Simulation summary

When MgCd₂Hg₂Te₅ (space group Imm2) is calculated with r²SCAN, the frequency of the lowest Γ-point optical mode (negative values denote imaginary frequencies) is 18.01 1/cm and the κl,avg (300 K, no isotope scattering) is 1.103 W m⁻¹ K⁻¹.
We ran r²SCAN on PbLa₂SnO₆ (space group R3) and found that its frequency of the lowest Γ-point optical mode (negative values denote imaginary frequencies) is 85.16 1/cm, its mean clamped-ion dielectric constant is 4.736, its isotropically averaged refractive index n(λ → ∞) is 2.176 and its optical anisotropy Δn (ne − no) is -0.057.
We ran GGA-PBEsol on La₂NiO₂ (space group I4/mmm) (remark: doubtful: the cell's symmetry or starting geometry may have kept it from a lower structure) and found that its frequency of the lowest Γ-point optical mode (negative values denote imaginary frequencies) is -47.62 1/cm.
When Pr₂Ag₂ZnHgGa₄ (space group C222) is calculated with PET-OMat-S (machine-learned potential), the frequency of the lowest Γ-point optical mode (negative values denote imaginary frequencies) is 39.51 1/cm.
We ran GGA-PBEsol on YTiCu (space group P4/nmm) and found that its frequency of the lowest Γ-point optical mode (negative values denote imaginary frequencies) is 115.8 1/cm.
We ran HISS on HfTa₂ (space group P6/mmm) and found that its frequency of the lowest Γ-point optical mode (negative values denote imaginary frequencies) is -40.06 1/cm.
When CdHg₄STe₄ (space group Imm2) (in the unit cell of MgHg₄STe₄) is calculated with GGA-PBEsol, the frequency of the lowest Γ-point optical mode (negative values denote imaginary frequencies) is 12.25 1/cm.
When Cu₂CdGeS₂Se₂ (space group Fmm2) (biaxially strained by -1.2% in the (001) plane) is calculated with GGA-PBEsol, the frequency of the lowest Γ-point optical mode (negative values denote imaginary frequencies) is 49.07 1/cm.